Computed values

Crystal; Space group; Method; Magnitude of the largest Co magnetic moment within atomic spheres [μ_B]
Sr2CoPdO6; P-1; HSE; 2.68